According to r2SCAN, Ag3Zn2Ga6 (R-3m) has a CIE 1976 lightness of 93, a color coordinate a* of 0.00, a b* of 0.00 and a C* value in CIELAB color space of 1.

According to r2SCAN, Co2VGa (Fm-3m) has a CIE 1976 lightness of 85, a color coordinate a* of 0.00, a b* of 1 and a C* value in CIELAB color space of 1.

At the r2SCAN level, Ir$_{2}$B (P6$_{3}$/mmc, #194) shows a CIE 1976 lightness of 82, a color coordinate a* of -4, a b* of 3 and a C* value in CIELAB color space of 5.

According to r2SCAN+rVV10, BaSr$_{3}$Cu$_{4}$ (P3m1, #156) has a CIE 1976 lightness of 83, a color coordinate a* of 2, a b* of 17 and a C* value in CIELAB color space of 17.